near-interface Si dangling bond with three O neighbours in SiO$_2$/Si(001) (model 2), 2.6 Å into the amorphous SiO2 from interface 1, total charge +1, reaction: Si-H + H on an anion → bare Si + H2; r2SCAN + harmonic transition-state theory (remark: one path at one site in one model; the reactants have a lower arrangement; only H's modes are counted; no tunnelling; the same calculation in HSE06 missed its lab check); ratio of forward rate constants for H and D, k$_f$(H)/k$_f$(D), at 125 °C 3.7; ratio of forward rate constants for H and D, k$_f$(H)/k$_f$(D), at 400 °C 2.2